Crystal	System	Theory	Remark	Result
free pair of neutral carbon and nickel atoms	energies in the center-of-mass system, collision at zero impact parameter, lowest state found	scalar-relativistic r2SCAN	not checked against measurements	distance of closest approach (at 1 eV) 1.210 Å; distance of closest approach (at 3 eV) 1.160 Å; distance of closest approach (at 10 eV) 1.045 Å; distance of closest approach (at 30 eV) 0.885 Å; distance of closest approach (at 100 eV) 0.690 Å; distance of closest approach (at 300 eV) 0.524 Å
free pair of neutral bromine and rhodium atoms	energies in the center-of-mass system, collision at zero impact parameter, lowest state found	scalar-relativistic ωB97M-V	not checked against measurements	distance of closest approach (at 1 eV) 1.797 Å; distance of closest approach (at 3 eV) 1.722 Å; distance of closest approach (at 10 eV) 1.569 Å; distance of closest approach (at 30 eV) 1.369 Å; distance of closest approach (at 100 eV) 1.121 Å; distance of closest approach (at 300 eV) 0.892 Å
free pair of neutral beryllium and titanium atoms	energies in the center-of-mass system, collision at zero impact parameter, lowest state found	scalar-relativistic LDA	not checked against measurements	distance of closest approach (at 1 eV) 1.579 Å; distance of closest approach (at 3 eV) 1.371 Å; distance of closest approach (at 10 eV) 1.103 Å; distance of closest approach (at 30 eV) 0.898 Å; distance of closest approach (at 100 eV) 0.671 Å; distance of closest approach (at 300 eV) 0.4574 Å
an isolated pair of neutral La and Ta atoms	lowest electronic state found, head-on collision, by centre-of-mass energy	scalar-relativistic MP2	not checked against measurements	distance of closest approach (at 1000 eV) 0.754 Å
an isolated pair of neutral In and Au atoms	lowest electronic state found, head-on collision, by centre-of-mass energy	scalar-relativistic ωB97M-V	not checked against measurements	distance of closest approach (at 1000 eV) 0.759 Å; distance of closest approach (at 3000 eV) 0.558 Å
an isolated pair of neutral Cr and Sr atoms	lowest electronic state found, head-on collision, by centre-of-mass energy	scalar-relativistic LDA	not checked against measurements	distance of closest approach (at 1000 eV) 0.573 Å; distance of closest approach (at 3000 eV) 0.3953 Å
free pair of neutral strontium and mercury atoms	energies in the center-of-mass system, collision at zero impact parameter, lowest state found	scalar-relativistic MP2	not checked against measurements	distance of closest approach (at 1000 eV) 0.724 Å; distance of closest approach (at 3000 eV) 0.526 Å
free pair of neutral rhodium and thallium atoms	energies in the center-of-mass system, collision at zero impact parameter, lowest state found	scalar-relativistic Hartree-Fock	not checked against measurements; lacks spin-orbit coupling, which matters here	distance of closest approach (at 1 eV) 2.307 Å; distance of closest approach (at 3 eV) 2.109 Å; distance of closest approach (at 10 eV) 1.833 Å; distance of closest approach (at 30 eV) 1.567 Å; distance of closest approach (at 100 eV) 1.265 Å; distance of closest approach (at 300 eV) 1.001 Å
free pair of neutral strontium and palladium atoms	energies in the center-of-mass system, collision at zero impact parameter, lowest state found	scalar-relativistic Hartree-Fock	not checked against measurements	distance of closest approach (at 1 eV) 2.081 Å; distance of closest approach (at 3 eV) 1.899 Å; distance of closest approach (at 10 eV) 1.649 Å; distance of closest approach (at 30 eV) 1.410 Å; distance of closest approach (at 100 eV) 1.142 Å; distance of closest approach (at 300 eV) 0.913 Å
free pair of neutral lithium and beryllium atoms	energies in the center-of-mass system, collision at zero impact parameter, lowest state found	scalar-relativistic PBE0	not checked against measurements	distance of closest approach (at 1 eV) 1.709 Å; distance of closest approach (at 3 eV) 1.411 Å; distance of closest approach (at 10 eV) 0.944 Å; distance of closest approach (at 30 eV) 0.625 Å; distance of closest approach (at 100 eV) 0.3981 Å; distance of closest approach (at 300 eV) 0.2311 Å
free pair of neutral sodium and hafnium atoms	energies in the center-of-mass system, collision at zero impact parameter, lowest state found	scalar-relativistic ωB97M-V	not checked against measurements	distance of closest approach (at 300 eV) 0.735 Å; distance of closest approach (at 1000 eV) 0.522 Å; distance of closest approach (at 3000 eV) 0.3587 Å
free pair of neutral boron and chlorine atoms	energies in the center-of-mass system, collision at zero impact parameter, lowest state found	scalar-relativistic ωB97M-V	not checked against measurements	distance of closest approach (at 1000 eV) 0.2894 Å; distance of closest approach (at 3000 eV) 0.1617 Å
an isolated pair of neutral Ru and Au atoms	lowest electronic state found, head-on collision, by centre-of-mass energy	scalar-relativistic r2SCAN	not checked against measurements	distance of closest approach (at 1000 eV) 0.738 Å; distance of closest approach (at 3000 eV) 0.542 Å
free pair of neutral manganese and tellurium atoms	energies in the center-of-mass system, collision at zero impact parameter, lowest state found	scalar-relativistic CCSD(T)	not checked against measurements	distance of closest approach (at 3000 eV) 0.4404 Å
free pair of neutral barium and rhenium atoms	energies in the center-of-mass system, collision at zero impact parameter, lowest state found	scalar-relativistic LDA	not checked against measurements	distance of closest approach (at 300 eV) 1.010 Å; distance of closest approach (at 1000 eV) 0.760 Å; distance of closest approach (at 3000 eV) 0.562 Å
free pair of neutral calcium and lutetium atoms	energies in the center-of-mass system, collision at zero impact parameter, lowest state found	scalar-relativistic CCSD(T)	not checked against measurements; less sure, as one determinant describes the pair poorly	distance of closest approach (at 1 eV) 2.546 Å; distance of closest approach (at 3 eV) 2.161 Å
free pair of neutral aluminum and manganese atoms	energies in the center-of-mass system, collision at zero impact parameter, lowest state found	scalar-relativistic CCSD(T)	not checked against measurements	distance of closest approach (at 1 eV) 2.044 Å; distance of closest approach (at 3 eV) 1.763 Å; distance of closest approach (at 10 eV) 1.443 Å; distance of closest approach (at 100 eV) 0.900 Å; distance of closest approach (at 300 eV) 0.658 Å; distance of closest approach (at 1000 eV) 0.4352 Å
free pair of neutral nitrogen and platinum atoms	energies in the center-of-mass system, collision at zero impact parameter, lowest state found	scalar-relativistic CCSD(T)	not checked against measurements; lacks spin-orbit coupling, which matters here	distance of closest approach (at 1 eV) 1.361 Å; distance of closest approach (at 3 eV) 1.316 Å; distance of closest approach (at 10 eV) 1.214 Å; distance of closest approach (at 30 eV) 1.064 Å; distance of closest approach (at 100 eV) 0.861 Å
free pair of neutral fluorine and rhenium atoms	energies in the center-of-mass system, collision at zero impact parameter, lowest state found	scalar-relativistic PBE0	not checked against measurements	distance of closest approach (at 300 eV) 0.696 Å; distance of closest approach (at 1000 eV) 0.4974 Å; distance of closest approach (at 3000 eV) 0.3397 Å
free pair of neutral gallium and strontium atoms	energies in the center-of-mass system, collision at zero impact parameter, lowest state found	scalar-relativistic r2SCAN	not checked against measurements	distance of closest approach (at 1 eV) 2.218 Å; distance of closest approach (at 3 eV) 2.016 Å; distance of closest approach (at 10 eV) 1.700 Å; distance of closest approach (at 30 eV) 1.390 Å; distance of closest approach (at 100 eV) 1.079 Å; distance of closest approach (at 300 eV) 0.827 Å
free pair of neutral bromine and zirconium atoms	energies in the center-of-mass system, collision at zero impact parameter, lowest state found	scalar-relativistic PBE0	not checked against measurements	distance of closest approach (at 1000 eV) 0.627 Å; distance of closest approach (at 3000 eV) 0.4492 Å
free pair of neutral bromine and lutetium atoms	energies in the center-of-mass system, collision at zero impact parameter, lowest state found	scalar-relativistic CCSD(T)	not checked against measurements; less sure, as one determinant describes the pair poorly	distance of closest approach (at 100 eV) 1.162 Å
free pair of neutral arsenic and bismuth atoms	energies in the center-of-mass system, collision at zero impact parameter, lowest state found	scalar-relativistic LDA	not checked against measurements	distance of closest approach (at 300 eV) 0.947 Å; distance of closest approach (at 1000 eV) 0.703 Å; distance of closest approach (at 3000 eV) 0.513 Å
free pair of neutral phosphorus and cesium atoms	energies in the center-of-mass system, collision at zero impact parameter, lowest state found	scalar-relativistic LDA	not checked against measurements	distance of closest approach (at 1000 eV) 0.575 Å; distance of closest approach (at 3000 eV) 0.3857 Å